crystal & space group & case & theory & surface energy [J/m²] \\
\hline
MgZr$_{3}$N(221) surface & Pm$\bar{3}$m, no. 221 & - & r²SCAN & 1.97 \\
Sc$_{7}$Sb$_{2}$Te$_{2}$(130) surface & Imm2, no. 44 & - & r2SCAN+rVV10 & 1.01 \\
huntite-type yttrium gallium borate(11$\bar{2}$3) surface & - & - & r²SCAN & 1.16 \\
LiIn(CN2)2 & Pbcn & (011) surface & r²SCAN & 0.59 \\
La$_{3}$MgN(111) surface & Pm$\bar{3}$m, no. 221 & - & r2SCAN+rVV10 & 1.05 \\
FeNi$_{2}$(116) surface & I4$_{1}$/amd, no. 141 & - & r²SCAN & 2.22 \\
CuZn7Sn8As16 & I-4 & (121) surface & r²SCAN & 0.77 \\
Rh$_{2}$PtSn$_{4}$(0001) surface & R$\bar{3}$m, no. 166 & - & r²SCAN & 0.79 \\
FePdF$_{6}$(11$\bar{2}$0) surface & R$\bar{3}$, no. 148 & - & r2SCAN+U & 0.58 \\
RbPrZnSe$_{3}$(010) surface & Cmcm, no. 63 & - & r²SCAN & 0.24 \\
Y$_{3}$CBi(110) surface & Pm$\bar{3}$m, no. 221 & - & r²SCAN & 0.99 \\
Zr$_{2}$Co$_{17}$(10$\bar{1}$0) surface & P6$_{3}$/mmc, no. 194 & - & r²SCAN & 2.32 \\